DFT results

r²SCAN predicts that Pd15Se2 (space group P4mm, tetragonal) has a shear modulus of 38 GPa and a tensile modulus of 105 GPa.